DFT results

Task: estimate the MACE-MPA-0+D3(BJ) (machine-learned potential) result for Zr3Se2SH3Cl3 (Cm).
Answer: V/N 18.5 Å^3/atom

Q: What does PBEsol give for W2SO5 (P4mm) ((110) plane strained biaxially by +1%) (remark: doubtful: it relaxed to a cell whose proportions differ from the given one's by over 8%)?
A: The V/N is 18.2 Å^3/atom.

Task: estimate the MACE-MPA-0 (machine-learned potential) result for Hf5Si (R32).
Answer: V/N 20.5 Å^3/atom

Q: What does PBEsol give for ordered InP0.5As0.25Sb0.25 (P-4m2)?
A: The V/N is 28.2 Å^3/atom.